InPd7Sb2 (I4/mmm, no. 139), (100) surface, t_film = 6.0 Å by HSE06 => calculated VBM–CBM gap 0.0 eV
LiO3 (Imm2, no. 44) by HISS => calculated VBM–CBM gap 0.0 eV